First-principles data

GaAl2N3 in I4/mmm, No. 139 (biaxial ε∥ = +0.8%, (001) plane) was studied in LDA, where its E_strained − E_unstrained equals 1.599 meV/atom and its mean in-plane normal stress in the tension-positive convention equals 3.674 GPa.
indium(II) sulfide in R-3m, No. 166 (-3% (0001) biaxial strain, out-of-plane dimension fixed) was studied in r²SCAN+D3(BJ), where its E_strained − E_unstrained equals 17.57 meV/atom and its mean in-plane normal stress in the tension-positive convention equals -3.698 GPa.
Sn7Ge4Si in P3m1, No. 156 (+2.4% (0001) biaxial strain, out-of-plane dimension fixed) was studied in MACE-MPA-0 (machine-learned potential), where its E_strained − E_unstrained equals 9.783 meV/atom and its mean in-plane normal stress in the tension-positive convention equals 2.040 GPa.
Within r2SCAN, RbTlCuAuI4 in C2, No. 5 (-1% strain applied along the [100] axis) is found to have an E_strained − E_unstrained of 0.267 meV/atom and a uniaxial stress (+ tensile, − compressive) of -0.211 GPa.